La2CoPt3As4 (lanthanum cobalt platinum arsenide) [No. 115] | r²SCAN | 5d-projected local density of states at the Fermi level per eV per lanthanum atom: 0.22 | 4f-projected local density of states at the Fermi level per eV per lanthanum atom: 0.062 | 3d-projected local density of states at the Fermi level per eV per cobalt atom: 0.22 | 5d-projected local density of states at the Fermi level per eV per platinum atom: 0.14 | 4s-projected local density of states at the Fermi level per eV per arsenic atom: 0.018 | 4p-projected local density of states at the Fermi level per eV per arsenic atom: 0.17
NbMn4Ir [F-43m] | r²SCAN | 4d-projected local density of states at the Fermi level per eV per niobium atom: 0.50 | 3d-projected local density of states at the Fermi level per eV per manganese atom: 0.56 | 5d-projected local density of states at the Fermi level per eV per iridium atom: 0.38
YHfNi2P2 (yttrium hafnium nickel phosphide) [No. 194] | r²SCAN | 4d-projected local density of states at the Fermi level per eV per yttrium atom: 0.76 | 5d-projected local density of states at the Fermi level per eV per hafnium atom: 0.54 | 3d-projected local density of states at the Fermi level per eV per nickel atom: 0.29 | 3p-projected local density of states at the Fermi level per eV per phosphorus atom: 0.093
RuGe (ruthenium germanide) [No. 62] | r²SCAN | 4d-projected local density of states at the Fermi level per eV per ruthenium atom: 1.24 | 4s-projected local density of states at the Fermi level per eV per germanium atom: 0.030 | 4p-projected local density of states at the Fermi level per eV per germanium atom: 0.20
La6PdGe2 (lanthanum palladium germanide) [No. 189] | r²SCAN | 5d-projected local density of states at the Fermi level per eV per lanthanum atom: 1.06 | 4f-projected local density of states at the Fermi level per eV per lanthanum atom: 0.12 | 4d-projected local density of states at the Fermi level per eV per palladium atom: 0.16 | 4s-projected local density of states at the Fermi level per eV per germanium atom: 0.022 | 4p-projected local density of states at the Fermi level per eV per germanium atom: 0.26
BaPd3Si2 (barium palladium silicide) [No. 191] | r²SCAN | 5d-projected local density of states at the Fermi level per eV per barium atom: 1.16 | 4d-projected local density of states at the Fermi level per eV per palladium atom: 0.26 | 3p-projected local density of states at the Fermi level per eV per silicon atom: 0.51
AgInGaBi [F-43m] | r²SCAN | 6p-projected local density of states at the Fermi level per eV per bismuth atom: 0.15
intermetallic HfAgIn2 [No. 123] | r²SCAN | 5d-projected local density of states at the Fermi level per eV per hafnium atom: 0.81 | 4d-projected local density of states at the Fermi level per eV per silver atom: 0.055 | 5s-projected local density of states at the Fermi level per eV per indium atom: 0.015 | 5p-projected local density of states at the Fermi level per eV per indium atom: 0.15